First-principles data

* yttrium scandium oxide (YSc3O6) (P21/m, monoclinic): HSE 300 K lattice thermal conductivity (LTC) along a from the Peierls–Boltzmann equation using HSE06 4.62 W m-1 K-1, κph,b (300 K, HSE06 BTE) 8.74 W m-1 K-1, lattice part of the thermal conductivity parallel to c at 300 K (Boltzmann transport theory, HSE06 hybrid DFT) 5.41 W m-1 K-1, κ-weighted median phonon MFP (HSE06, BTE, 300 K) 15.8 nm, HSE06-BTE average κ_lat at 300 K with no isotope scattering 6.34 W m-1 K-1, four-phonon scattering rate normalized to the total rate for heat-carrying phonons at 300 K (BTE at the HSE06 level) 4.0 %
* Ca4GaSn3 (Pmm2): r2SCAN, from the Fermi surface direction-averaged plasma frequency 2.37 eV
* BiMnO3 (Pnma): r2SCAN, for the best-conducting or the mean polarisation (remark: above a zero of ε1 at 0.89 eV that is too damped to count) energy of the first plasmon for the polarisation of highest conductivity or averaged over polarisations 10.77 eV
* ordered MgSe0.5S0.5 (P-4m2, tetragonal): Boltzmann equation in r2SCAN max-to-min anisotropy ratio of the phonon thermal conductivity at 300 K from r²SCAN BTE calculations 1.29, lattice thermal conductivity along the least conductive direction at 300 K (BTE, r2SCAN) 17.15 W m-1 K-1, mean relative phonon linewidth at 300 K (r2SCAN) 0.7 %, orientation-averaged phonon thermal conductivity at 300 K from r²SCAN Boltzmann transport calculations 20.44 W m-1 K-1
* titanium niobium carbide (Ti4NbC4) (I4/m, tetragonal): r²SCAN minimum eigenvalue of the electron-phonon resistivity tensor ρe-ph at 300 K 28.18 micro-ohm cm
* α-tetraarsenic tetrasulfide: r2SCAN+rVV10 formation energy -0.16 eV per atom [lab value: formation enthalpy -30.9 kJ/mol for AsS (realgar, 298.15 K)]
* α-zinc pyrovanadate: derived from AMSET without the carriers' screening of phonons (r2SCAN's bands fitted to HSE06's, with spin-orbit coupling), and from the phonons' Boltzmann equation (r2SCAN) n-type zT_max at 900 K with κ_lat extrapolated from 300 K 0.152
* Cu3VSe4 (P-43m), (111) surface: r2SCAN+rVV10 (remark: may be polar) surface formation energy 0.76 J/m2